DFT results

Interstitial cobalt diffusion in diamond (C) (path: the lowest for long-range travel, charge 0) was studied in r2SCAN, where its diffusion barrier equals 0.41 eV.